DFT results

| formula | symmetry | theory | mean atomic volume [A^3/atom] |
|---|---|---|---|
| Tl2CdCl4 | I4/mmm | vdW-DF2 | 33.8 |